First-principles data

crystal & system & theory & remark & result \\
\hline
hydroxylated monoclinic ZrO2(-111), with 4.5 bridging OH per nm² & N atom (in C4H12HfN2; bonded to 2 C and Hf, and to Zr of the surface) of the adsorbed product of the step O-H* + O-Hf(NMe2)3* → (O)2Hf(NMe2)2* + HNMe2 (earlier: Hf(NMe2)4 binds at O-H and loses NMe2 as HNMe2), coverage 0.75 per nm² & r2SCAN on r2SCAN+rVV10 geometries & the product may have lower forms & N Bader charge (ground state) -1.29 e; atoms-in-molecules (AIM) charge on N with the core vacancy present and its charge counted -1.21 e; gain in QTAIM electron population of the adsorbate due to the core hole (exaggerates the charge transfer) 0.26 \\
hydroxylated hexagonal La2O3(0001), with 10.0 OH per nm² & band of the O-H stretch of OH bonded to Hf and La (one mode per cell) at the reacting site after the step O-HfCl3* + H2O → O-HfCl2(OH)* + HCl (earlier: HfCl4 binds at O-H and loses Cl as HCl), 1.2 nm² cell & r2SCAN+rVV10 & one of several forms of this termination; the product may have lower forms & average bond length for the stretching mode 0.961 Å; interatomic force constant along the bond axis, from the Cartesian Hessian 50.1 eV/Å² \\